DFT results

formula & space group & system & method & remark & ²⁷Al isotropic hyperfine coupling constant [MHz] & ²⁷Al anisotropic hyperfine constant b (A∥ = a + 2b) [MHz] \\
\hline
wurtzite aluminum nitride & P6$_{3}$mc, No. 186 & Os$_\text{Al}$ defect, charge 0, spin 1/2, about Cs symmetry, nucleus: Al with 4 N at 1.89 to 1.92 Å, 3.3 Å from the atom with the most spin, mean of 2 alike & PBEsol on HSE06 geometries & the isotropic part lacks core polarization & 3.60 & 0.49 \\
α-aluminum oxide & - & Au$_\text{Al}$ defect, charge 0, spin 1, about C3 symmetry, nucleus: Al with 6 O at 1.86 to 2.00 Å, 2.74 Å from the atom with the most spin & PBEsol on HSE06 geometries & the isotropic part lacks core polarization & -4.50 & 0.47 \\